DFT results

reaction Ru(CH3)Cp(CO)2* + O* → Ru(cyclo[CCHCHCHCH])(CH3)(CO)2* + OH* on Ru(0001) by r2SCAN+rVV10//rev-vdW-DF2 (remark: the same calculation in rev-vdW-DF2 missed its lab check) → activation barrier with respect to the separately adsorbed reactants 1.27 eV
the reaction N2H4* + Br* → NH2NH* + HBr* on Mo(110) precovered with 5.3 Br per nm², 1.12 nm² cell by rev-vdW-DF2 (remark: this method missed its lab check on clean surfaces' barriers; the layer rearranges into a higher form than its reference, and a lower one may exist; a lower minimum lies just before the saddle) → activation barrier with respect to the separately adsorbed reactants 1.76 eV